| Formula | Case | Functional | Remark | O 1s BE shift vs. mean O BE of the defect-free film [eV] |
|---|---|---|---|---|
| amorphous In-Ga-Zn oxide (In:Ga:Zn = 1:4:1) | O atom (of a hydroxyl; neighbours Ga at 1.94 Å (which has 5 O), In at 2.09 Å (5 O); H at 0.987 Å; 0.99 Å from the defect) at interstitial H (charge +1; as a hydroxyl; nearest metals Ga at 2.4 Å, Ga at 2.6 Å, In at 2.6 Å, Ga at 2.8 Å and Ga at 2.9 Å) | HSE06 ΔSCF on r²SCAN geometries | a learned potential made the glass; includes a lasting rearrangement of the glass; without the cell's charged background, about 0.2 eV higher per unit of positive charge | 0.84 |